Formula  Space group  Case  experiment  Method  Remark  Work function [eV]
tetragonal Ca<sub>3</sub>Cu<sub>2</sub>O<sub>4</sub>Br<sub>2</sub>  I4/mmm  sheet, layer count 1  -  r2SCAN+D3(BJ)  -  5.7
HfZrGa2  I41md  (110) surface, 6.8 Å film  -  DFT-PBEsol  -  4.4
U2Pt2In  P42/mnm  (100) surface, 14.8 Å film  -  DFT-PBEsol  -  3.4
monoclinic Co<sub>3</sub>PdNi<sub>6</sub> (0 1 0)  P2<sub>1</sub>/m  7.0 Å thick layer  -  DFT-PBEsol  -  4.9
V<sub>6</sub>Au  -  (10-10) film, approximately 10 Å thick, {541} in cubic notation  -  BEEF-vdW  -  4.4
rhombohedral La<sub>4</sub>N<sub>2</sub>O (11-20)  R-3m  9.1 Å thick layer  -  DFT-PBEsol  -  2.5
tetragonal Zn<sub>2</sub>In<sub>3</sub> (1 0 0)  P4/mbm  10.8 Å thick layer  -  DFT-PBEsol  -  4.2
hexagonal CaLaPd<sub>4</sub>Ge<sub>2</sub> (11-20)  P-6m2  4.3 Å thick layer  -  DFT-HSE06  -  3.4
WCr2  -  (001) film, about 13 Å thick, with V for the outermost Cr  -  DFT-r2SCAN  doubtful  3.5
orthorhombic Ba<sub>3</sub>Au (1 1 0)  Cmcm  12.6 Å thick layer  -  TM  -  2.4
rutile vanadium(IV) oxide (1 1 0)  -  6.4 Å thick layer  VO2 (P21/c): work function = 4.81 eV  DFT-PBEsol  -  5.3
Nb<sub>8</sub>Pt  -  (110) film, ~14 Å thick  -  DFT-HSE06  -  4.6
CaPdBi  -  (110) film, about 7 Å thick, with La for the outermost Ca  -  DFT-HSE06  -  3.7
AuAg  Pmma  (001) surface, 20.0 Å film  -  r2SCAN+rVV10+SOC  -  5.0
tetragonal Nb<sub>8</sub>Rh (1 1 0)  I4/mmm  13.7 Å thick layer  -  DFT-r2SCAN  -  4.6
tetragonal PtIn<sub>5</sub> (1 0 0)  I4/mcm  10.5 Å thick layer  -  DFT-PBEsol  -  4.1
orthorhombic LaAuAl (1 0 0)  Imm2  6.9 Å thick layer  -  DFT-PBEsol  -  3.5
LaSc2Ga2  I4/mmm  (100) surface, 4.4 Å film  -  DFT-PBEsol  -  3.0
Ti3WRu2  -  (110) film, about 9 Å thick  -  DFT-HSE06  doubtful: this k-mesh is coarse for a metal  4.6
Nb2Cu  -  (101) film, about 8 Å thick, with Li for the outermost Cu  -  DFT-HSE06  -  3.2
orthorhombic La<sub>2</sub>NiGaSi<sub>2</sub> (1 0 0)  Imm2  8.3 Å thick layer  -  DFT-r2SCAN  -  3.2
tetragonal CaIr<sub>4</sub>Si<sub>2</sub> (0 0 1)  P4<sub>2</sub>/mnm  3.8 Å thick layer  -  DFT-PBEsol  -  4.4
hexagonal niobium(IV) sulfide  P-6m2  sheet, 3 monolayers  -  HSE06+D3(BJ)  -  6.4
LaPdBi2  P4/nmm  (101) surface, 8.4 Å film  -  DFT-HSE06  -  4.2
MgAg2Cu  Fm-3m  (110) surface, 8.9 Å film  -  SOGGA  doubtful: the k-mesh, or the interpolation on it, may be too coarse  4.1
monoclinic ZrV<sub>2</sub>Te<sub>6</sub>  C2/m  sheet, 2 monolayers  -  DFT (LDA)  -  5.1
CuZnBi  -  Sn<sub>Bi</sub> in a sheet, 1 out of 8  -  DFT-PBEsol  doubtful  4.0
hexagonal Sc<sub>3</sub>O (11-20)  P6<sub>3</sub>22  13.9 Å thick layer  -  DFT-r2SCAN  -  3.0
tetragonal Ag<sub>4</sub>Al (1 1 0)  I4/m  9.0 Å thick layer  -  DFT-HSE06  doubtful  3.9
orthorhombic SrCaGa<sub>2</sub> (0 1 0)  Amm2  6.2 Å thick layer  -  DFT (LDA)  -  2.1
Mo2Rh2Pt5  C2/m  (100) surface, 12.4 Å film  -  DFT-HSE06  -  5.0
hexagonal NpIrSn (10-10)  P-62m  12.6 Å thick layer  -  optPBE-vdW  -  3.5